compound & symmetry & functional & V/N [Å³/atom] \\
\hline
LiCuF$_{4}$ & Cmc2$_{1}$ & r²SCAN & 11.5 \\